Calculations on Cl diffusion along the coincidence interface of Cu(111) with two sheets of graphene (12:13 coincidence cell, 16.1° rotation, graphene strained -1.5% and -1.5%) with r²SCAN+rVV10 (remark: the same calculation in r2SCAN missed its lab check; an idealized interface) yield an activation energy for diffusion along [-101] (including any defect formation energy) of 0.64 eV, an activation energy for diffusion along [1-21] (including any defect formation energy) of 0.64 eV, a minimum activation energy over directions, referenced to bulk diffusion of -0.93 eV and a minimum Q_gb plus segregation energy, relative to lattice diffusion of -3.29 eV.
With HSE06 on r²SCAN geometries, we obtain for α-Ga2O3 (R-3c) with Al on 3.12% of the Ga sites (1.3×10²¹ cm⁻³) (periodic array of neutral dopants, at the undoped r2SCAN lattice, no spin-orbit coupling) (remark: not checked against measurements) a change in VBM energy due to doping, with the host atom cores as reference of 0.010 eV, a VBM spectral weight of 98 %, an Al contribution to the valence band maximum of 0.1 %, a CBM shift upon doping, with host-core alignment of 0.037 eV, a spectral weight retained by the conduction band edge of 100 % and a fraction of the conduction band edge state on aluminum of 0.7 %.
Calculations on substitutional Mo on Cu sites at the (112)[1-10] symmetric tilt grain boundary of θ-phase CuAl2 (areal solute density 1/0.83 nm⁻²) with RPBE (remark: not checked against measurements; the fracture surfaces are metastable) yield a Rice-Wang embrittlement energy per solute atom, signed negative for embrittlers and positive for cohesion enhancers, solute at its lowest-energy site on either fracture surface of 0.07 eV.
With r²SCAN on r²SCAN+rVV10 geometries, we obtain for a surface O atom (bonded to 2 Ti, and to Hf of the adsorbate; level with the adsorbate-free surface's top heavy atom; one of 3 alike) beside the adsorbed product of the step Hf(NMe2)3* → Hf(NMe2)2* + NMe2* (earlier: Hf(NMe2)4 dissociates at its bond to NMe2) on clean (101) face of TiO2 in the anatase structure (adsorbed at an areal density of 0.86/nm²) (remark: the product may have lower forms) an initial-state Bader charge of O (no core hole) of -1.20 e, an O Bader charge (core-hole state, incl. hole charge) of -0.77 e and a highest minus lowest initial-state O 1s core-level shift (CLS) among like atoms of 0.33 eV.
With RPBE-D3//r²SCAN+rVV10, we obtain for O3 on α-cristobalite SiO2(101) with 4.9 OCH3/nm² (coverage 0.61 per nm², reacted: split into CH2O (with CH2 from the surface, unbound) and O2 (unbound), 1 O-O bond opened) (remark: not checked against measurements; other products may be lower) an E_ads for reactive adsorption from the gas phase (negative if exothermic) of -3.18 eV.
With DFT (r2SCAN), we obtain for the Zn interstitial in hexagonal Ta5N6 [P63/mcm, No. 193] a q_Bader(Zn) of 1.23 e, a local magnetic moment on Zn of 0 μ_B, an Ω_rel of 5.3 Å^3 and a minimum Zn-N distance of 2.15 Å.
With DFT (r2SCAN), we obtain for a Si-on-C antisite defect next to Mg replacing Si in 4H-carborundum [P63mc, No. 186] (on the hexagonal site of Si and the quasi-cubic site of C, magnetic moment 2 μB at charge +2 and 1 μB at charge +1, metastable configuration at charge +2) (remark: it has rearranged away from the named sites; one charge is never the lowest (negative U)) a mass-weighted lattice relaxation ΔQ between the +2 and +1 charge states of 2.39 amu^½ Å and a max. atomic displacement, +2/+1 of 0.33 Å.
Calculations on the saddle point for H migration into the Ru(10-10) surface (Γ_H = 14.4 nm⁻² (10 atoms per cell), only the most weakly bound adatom displaced, between the most stable site 0–2.15 Å deep and the most stable site 2.15–4.3 Å deep) with rev-vdW-DF2 yield a lower of the two H vibrational frequencies perpendicular to the path (host atoms fixed) of 1790 cm^-1 and a H vibrational frequency (higher of two transverse modes, frozen lattice) of 1838 cm^-1.